{"compound": "chalcopyrite ZnGeP2", "space_group": "I-42d", "method": "r²SCAN with independent particles and HSE06's gap, at long wavelengths", "Δn(ω→0) in the IPA": 0.019, "static refractive index in the independent-particle approximation": 3.15, "experimental value": "size of the birefringence 0.0397 (single crystal, long-infrared value), refractive index 3.09 (chalcopyrite)"}